First-principles data

We ran r²SCAN+rVV10 on Ag₅TeSe₂ (space group I4/mmm) and found that its reflectivity for light of wavelength 450 nm is 35 %, its reflectivity for light of wavelength 550 nm is 30 %, its reflectivity for light of wavelength 633 nm is 37 % and its reflectivity for light of wavelength 650 nm is 39 %. We ran r²SCAN on CuCrZrS4 (space group Imma) and found that its number of 3d electrons per copper atom in filled states is 9.7, its occupied Cu 3d band center relative to the valence band maximum is -1.84 eV, its number of 3d electrons per chromium atom in filled states is 4.7, its occupied Cr 3d band center relative to the valence band maximum is -2.56 eV, its number of 4d electrons per zirconium atom in filled states is 2.6 and its number of 3p electrons per sulfur atom in filled states is 4.7.